HSE06 gives a Zn–N defect pair ($\mathrm{Zn_{Sn}}$–$\mathrm{N_{O}}$) in rutile tin(IV) oxide (No. 136) (charge +2, spin 1/2, about C1 symmetry) a total net spin on nitrogen atoms of 0.62 electrons, a total net spin on oxygen atoms of 0.33 electrons, a total net spin on tin atoms of 0.02 electrons and a total net spin on zinc atoms of 0.03 electrons.